First-principles data

According to LDA, the (001) surface of P-containing Si at a relative Sb chemical potential of −0.55 eV has a surface energy per unit area of 1.03 J/m2, a Δμ at which the surface clears of -0.909 eV and a distance to the nearest phase boundary of 0.36 eV.